Computed values

Compound, Symmetry, System, Theory, Remark, Result
vacuum-separated HfO2 (001) slab containing 2 cation planes and constructed from the tetragonal structure (space group P42/nmc), -, "planes indexed using lattice constants 3.6, 3.6, 5.2 Å, after adsorption of 2 H2O on each face of the 25 Å² cell", r2SCAN+rVV10, not checked against measurements; it may have no barrier to the lower form; sensitive to the arrangement of H; only metastable, interlayer spacing between cation layers 1 and 2 (numbered from the surface with the higher vacuum level) 2.540 angstrom
bare β-Si3N4(10-10), -, "surface N atom (bonded to H and 2 Si; donating an H bond to N; level with the adsorbate-free surface's top heavy atom) beside reacted acetic acid (split into C2H3O2 (on Si) and H (on N)), coverage 0.76 per nm²", HSE06 ΔSCF on r2SCAN+rVV10 geometries, "its lab check passed, but had no case like this; other products may be lower", "EB(N 1s) (adsorbate-free surface E_vac = 0, calibrated to one experimental line) 403.25 eV; N 1s relative binding energy (substrate line set to zero) -0.34 eV"
Mo substituting for Al at the Σ3 (111)[1-10] symmetric tilt grain boundary in CsCl-type RhAl, -, one solute atom per 0.61 nm², RPBE, not checked against measurements; the fracture surfaces are metastable, "Rice-Wang ΔW_sep per solute, most favorable free-surface site on either side of the fracture (< 0 embrittling) -1.30 eV"
iridium silicide IrSi, "Pnma, orthorhombic", "Cd diffusion via vacancies, substitutional on the Si site, paired with a Si vacancy, b < a < c setting", RPBE on r2SCAN geometries, not checked against measurements; an upper bound; activation energies built on it missed their lab check, "activation energy for migration in the [010] direction 1.37 eV; upper estimate of the hopping barrier for two-dimensional migration within the (001) plane 1.93 eV; Em (3D), upper bound 2.21 eV; highest transition-state energy among the impurity hops, referenced to the ground-state impurity–vacancy complex 0.36 eV"